DFT results

Al3SiCP2N (space group Pm) (Pm order with 46% unlike pairs) was studied in RPA@r²SCAN, where its energy relative to the Pm order with 62% unlike pairs equals 98.12 meV/atom.